When VInF3 in Pm-3m, No. 221 ((111) in-plane biaxial strain of -2%) is calculated with PET-OMat-S (machine-learned potential), the volume is 15.3 Å³ per atom.

When Sr2Fe2OS2H2 in I4/mmm is calculated with PBEsol+DMFT, the largest lasting moment of a d shell in the paramagnet is 3.786 μB and the largest instantaneous moment of a d shell is 3.817 μB.

When MgHgTe2 in P3m1, No. 156 is calculated with SG4, the elastic Debye temperature is 145.2 K.

We ran DFT-PBEsol on V3Cu in Cmmm and found that its density of states within about 0.2 eV of the Fermi level is 0.910 states/eV per atom, its mean Fermi velocity is 3.273 10⁵ m/s, its shear modulus (Hill average) is 58.14 GPa, its Young's modulus (Hill average) is 158.2 GPa, its Poisson's ratio (Hill average) is 0.360 and its longitudinal speed of sound in a polycrystal is 6.090 km/s.